AuSnAs (space group C2), (100) surface, 16.7 Å film
functional: PBEsol
work function φ: 4.9 eV

LaNiGe3 (space group No. 107), aluminum-on-germanium substitution (Al(Ge)) (5-fold site), 1-in-15 replacement
functional: LDA
remark: doubtful: it includes the strain energy of another functional's geometry
energy of substitution: 0.0 eV

Sc5SnTe5 (space group C2/m), (100) surface, 12.2 Å film
functional: r2SCAN
surface energy per unit area: 1.0 J m⁻²

Mg2SnSiN4 (space group No. 121)
functional: PBEsol
one-third of the trace of the high-frequency dielectric tensor: 5.438
long-wavelength index of refraction (isotropic average): 2.332

Sr2HfPtO6 (space group C2/m), neutral Pt-on-Sr antisite, 30-atom cell
functional: HSE06
computed maximum gap around the Fermi energy: 2.146 eV
computed energy gap between occupied and unoccupied states: 2.146 eV

Sc3RhNi2Sn3 (10-10) (space group No. 189), thickness t = 18.8 Å
functional: HSE06
computed energy gap: 0.0 eV

HfSeTe (space group No. 12), atomically thin sheet, 1 layer thick
functional: LDA
density of electronic states g(E) within roughly 0.2 eV on either side of the Fermi level: 0.162 states/eV per atom

Ti2NbAl3 (space group Cmmm), (010) surface, 11.9 Å film
functional: optB86b-vdW
density of electronic states g(E) within roughly 0.2 eV on either side of the Fermi level: 0.776 states/eV per atom

KUO3 (space group No. 221), molybdenum-on-uranium substitution (Mo(U)), 1-in-7 replacement
functional: PBEsol
total spin moment per cell: 7 Bohr magnetons

La3RuSn (010) (space group No. 11), thickness t = 7.2 Å
functional: EV93
density of electronic states g(E) within roughly 0.2 eV on either side of the Fermi level: 0.836 states/eV per atom

RhPdNiAl (110) (space group No. 216), thickness t = 6.3 Å
functional: HSE06
remark: doubtful
work function φ: 4.6 eV

Co2AlSi2 (space group P-3m1), Li substituting for Co, 1 in 12
functional: HISS
density of electronic states g(E) within roughly 0.4 eV on either side of the Fermi level: 0.179 states/eV per atom